compound	case	method	remark	result
Ti substituting for one Co atom at a depth of 0.7 Å in Si-terminated CoSi₂(111)	-	RPBE on rescaled rev-vdW-DF2 geometries	the same calculation in rev-vdW-DF2 missed its lab check on pure metals; the thin clean slab is slightly more stable with its upper planes slid	energy to replace one cobalt atom with titanium, using solid titanium and ferromagnetic solid cobalt as reservoirs 0.89 eV
transition state in the aqueous cleavage of the In-N bond of [In(OH)3-NH2]⁻ (a cluster model of InN in an alkali) by OH⁻	3 further explicit waters, etchant at 1 mol/L, hydrolysis; at this point: In-N breaks	B3LYP-D4/C-PCM	continuum solvation is poor at so high a charge	In-N bond distance (bond to the leaving group) 3.251 angstrom; imaginary-mode frequency νi (magnitude) 95 1/cm